First-principles data

Cu$_{3}$VTe$_{3}$Se in R3m; r2SCAN+SOC (remark: The undoped crystal's own electrons and holes change the coefficient by 10 μV/K or more up to 10¹⁸ per cm³ at 600 K and up to 10¹⁹ at 900 K, and the second set's often at heavier doping and lower temperature too. Those values hang on the gap, and on giving electrons and holes the same relaxation time. r2SCAN usually makes a gap too narrow. HSE06 gives these bands a gap of 1.03 eV); undoped conductivity over relaxation time (600 K) 0.027 ×10¹⁸ per Ω m s; undoped conductivity over relaxation time (900 K) 0.35 ×10¹⁸ per Ω m s
Ba$_{2}$Cu$_{2}$S$_{3}$ in C2/m; HSE06+SOC; undoped conductivity over relaxation time (900 K) 0.00097 ×10¹⁸ per Ω m s
Se$_{2}$S in P2$_{1}$; r2SCAN+SOC; undoped conductivity over relaxation time (best conducting, 900 K) 0.0014 ×10¹⁸ per Ω m s; undoped conductivity over relaxation time (second, 900 K) 0.00056 ×10¹⁸ per Ω m s; undoped conductivity over relaxation time (third, 900 K) 0.00040 ×10¹⁸ per Ω m s
SrCa$_{2}$SbN in P4/mmm; HSE06+SOC; undoped conductivity over relaxation time (600 K) 0.00093 ×10¹⁸ per Ω m s; undoped conductivity over relaxation time (900 K) 0.028 ×10¹⁸ per Ω m s